DFT results

Crystal & Space group & System & Functional & Remark & Result \\
\hline
triclinic Sn3Si4C3 & #1 & germanium-on-carbon substitution (site 3 of 3), 1 out of 9 & mBEEF & - & DOS within ~0.4 eV of E_F 0.143 states/eV per atom \\
Y2MnIr4Si3 & P-4m2 & Sc substituting for Y, 1 in 8 & PBEsol & not the ground state & DOS within ~0.4 eV of E_F 0.602 states/eV per atom; spin polarization P close to the Fermi level -10.52 %; M_tot per cell 6.27 Bohr magnetons; largest atomic spin magnetic moment 1.714 Bohr magnetons \\
orthorhombic Y4BS3 & #65 & - & r2SCAN & - & DOS within ~0.4 eV of E_F 0.264 states/eV per atom; shear modulus (VRH average) 63.69 GPa; modulus of elasticity (Hill average) 154.8 GPa; ν_VRH 0.215; longitudinal wave speed c_L in a polycrystal 6.191 km/s; shear sound speed (polycrystalline) 3.729 km/s \\
CsCl-type ruthenium monoaluminide & - & titanium-on-ruthenium substitution, 1 out of 16 & r2SCAN+SOC & - & DOS within ~0.4 eV of E_F 0.630 states/eV per atom \\
Sr2Pt4GaAl3 & C222 & - & HSE06 & - & DOS within ~0.4 eV of E_F 0.385 states/eV per atom \\
omega-phase titanium & - & substitutional zirconium (14-fold site), 1 out of 36 & HSE03 & - & DOS within ~0.4 eV of E_F 0.764 states/eV per atom \\
tetragonal Rh3Pd & #139 & neutral rhodium vacancy defect (site 2 of 2), supercell of 32 atoms & PBEsol & - & DOS within ~0.4 eV of E_F 1.497 states/eV per atom \\
BaCu2In & R-3m & - & PBEsol & - & DOS within ~0.4 eV of E_F 0.544 states/eV per atom \\
monoclinic Ti3CoAl8 & #10 & neutral aluminum vacancy defect (site 4 of 5), supercell of 24 atoms & EV93 & - & DOS within ~0.4 eV of E_F 0.597 states/eV per atom \\
L12 ScGa3 & Pm-3m & Sn substituting for Ga, 1 in 24 & r2SCAN & doubtful & DOS within ~0.4 eV of E_F 0.329 states/eV per atom \\
rutile tungsten(IV) oxide & #136 & sulfur-on-oxygen substitution, x_S = 25% & PBEsol & - & DOS within ~0.4 eV of E_F 0.317 states/eV per atom \\
rhombohedral LiIrPb2O6 & #146 & bismuth-on-lead substitution (site 2 of 2), 1 out of 8 & r2SCAN & - & DOS within ~0.4 eV of E_F 0.369 states/eV per atom \\
tetragonal GaFeN2 & #115 & - & r2SCAN & doubtful: a missing or small moment may come from starting with too little spin, or none & DOS within ~0.4 eV of E_F 0.490 states/eV per atom \\
trigonal URuSn & #157 & - & AM05 & - & DOS within ~0.4 eV of E_F 1.903 states/eV per atom; spin polarization P close to the Fermi level 60.38 %; largest atomic spin magnetic moment 1.401 Bohr magnetons \\
Y3Cu7Zn2 & C2/m & Sc substituting for Y (16-fold site), 1 in 9 & HSE06 & - & DOS within ~0.4 eV of E_F 0.454 states/eV per atom \\
tetragonal K3Cu2F7 & #139 & neutral potassium vacancy defect (12-fold site), supercell of 24 atoms & r2SCAN+rVV10 & - & DOS within ~0.4 eV of E_F 0.147 states/eV per atom; spin polarization P close to the Fermi level -97.88 %; M_tot per cell 5 Bohr magnetons; largest atomic spin magnetic moment 0.928 Bohr magnetons \\
monoclinic AgCu2AuSn2 & #15 & - & optPBE-vdW & - & DOS within ~0.4 eV of E_F 0.335 states/eV per atom \\
trigonal Zr2Pd3NiAl2 & #156 & - & r2SCAN & - & DOS within ~0.4 eV of E_F 0.543 states/eV per atom \\
alpha-titanium aluminium carbide 312 & - & sodium-on-titanium substitution (3-fold site), 1 out of 24 & r2SCAN+rVV10 & - & DOS within ~0.4 eV of E_F 0.352 states/eV per atom \\
monoclinic Mn2Pd3Ag4Au2 & #12 & - & r2SCAN & - & DOS within ~0.4 eV of E_F 0.334 states/eV per atom; spin polarization P close to the Fermi level -17.73 %; largest atomic spin magnetic moment 4.379 Bohr magnetons; mixing energy relative to Mn2Pd3Au6 and Mn2Pd3Ag6 in the C2/m structure -25.25 meV/atom \\
trigonal Au4In3Sn3 & #156 & platinum-on-gold substitution (site 4 of 4), x_Pt = 25% & rev-vdW-DF2 & - & DOS within ~0.4 eV of E_F 0.361 states/eV per atom \\
Hf2WAl3 & R-3m & Si substituting for Al, 1 in 12 & r2SCAN & - & DOS within ~0.4 eV of E_F 0.546 states/eV per atom \\
cubic Zr4Ru7Si6 & #229 & hafnium-on-zirconium substitution, 1 out of 8 & r2SCAN & - & DOS within ~0.4 eV of E_F 0.595 states/eV per atom \\
B2 ScPd & - & indium-on-palladium substitution, 1 out of 16 & r2SCAN+SOC & - & DOS within ~0.4 eV of E_F 0.639 states/eV per atom \\